1. α-Al2O3, Al-site Si neighboring O-site N, charge -2, C1 symmetry: RPBE at r²SCAN's lattice N-Si bond distance at the defect site 1.695 Å
2. rhombohedral LaAlO3 (R-3c), Al-site Si neighboring O-site N, charge 0, C1 symmetry: HSE06 at r²SCAN's lattice N-Si bond distance at the defect site 1.786 Å